compound & case & method & remark & ¹⁷O quadrupole coupling constant (C_Q) [MHz] \\
\hline
amorphous InGaZnO4 & O atom (bonded to 1 Ga and 2 Zn; 3.07 Å from the defect) at an O vacancy holding two H (charge 0; as two H on metals; the missing O was bonded to 1 Ga and 2 Zn; nearest metals Zn at 1.5 Å, Zn at 2.7 Å, Zn at 2.8 Å, Zn at 3.5 Å and Ga at 3.5 Å) & HSE06 on r2SCAN geometries & such values missed their lab check; a learned potential made the glass; the structure isn't a minimum in HSE06; includes a lasting rearrangement of the glass & -2.61 \\